Calculations on Fe₂PtNi in R-3m with DFT (PBEsol) yield a formation energy per atom of 0.02 eV/atom.
Calculations on Ga₄SbAs₃ in P-43m with GFN1-xTB (tight binding) yield a Hill shear modulus of 27.20 GPa, a modulus of elasticity (Hill average) of 70.30 GPa, a C11 of 81.37 GPa, a C12 of 43.88 GPa, a C44 of 34.91 GPa and a Hill-averaged Poisson ratio of 0.292.
With DFT (PBEsol), we obtain for CaMgMn2Bi4 in Pmm2 (remark: doubtful) a DOS within ~0.2 eV of EF of 0.471 states/eV per atom.
Calculations on TiTaCoAl3 in Amm2 (+1.5% biaxial strain in the (010) plane) with DFT (r2SCAN) yield a calculated bandgap energy of 0.00 eV.
With DFT (LDA), we obtain for AlIn₂Ga₃N₆ in Cm ([100] axis strained uniaxially by +0.5%) a me* of 0.15 m_e.
With DFT (PBE), we obtain for YSc2GaN4 in Cm (at 16 GPa) a me* of 0.28 m_e.
With DFT (LDA), we obtain for In₂PAs in P-4m2 a lowest zone-center optical phonon frequency (negative if imaginary) of 56.42 cm^-1.
With DFT (LDA), we obtain for Pr₂O₃ (praseodymium(III) oxide) in P6/mmm a net magnetic moment μ of 0.78 Bohr magnetons per atom.
Calculations on TiHfCN in R3m ([1-100] axis strained uniaxially by +1.2%) with DFT (PBE) yield an average volume per atom of 11.2 Å3/atom.
Calculations on SnSi₆C₇ in R3m with GFN1-xTB (tight binding) yield a me* of 0.75 m_e.
Calculations on a nanosheet of WMoTe₄ with HSEsol yield a calculated min. direct gap of 1.526 eV.
With DFT (r2SCAN), we obtain for YHf₂Zr in Pmm2 a transverse sound velocity vt of the polycrystalline aggregate of 2.371 km/s and an elastic-constant Debye temperature TD of 269.4 K.